First-principles data

When SrZrPI in R3m is calculated with r²SCAN, the lattice constant a is 4.102 Å, the c is 22.75 Å, the mass density is 5.061 g/cm^3, the mean nearest-neighbor separation is 2.847 Å and the shortest interatomic distance is 2.596 Å.
When a Co_Si center in Ir2Si in Pnma (1 out of 8) is calculated with GGA-PBEsol, the N(E) within ~0.4 eV of E_F is 0.633 states/eV per atom, the spin polarization near E_F is -9.33 %, the total magnetization of the cell is 2.121 μ_B and the largest atomic spin magnetic moment is 1.502 μ_B.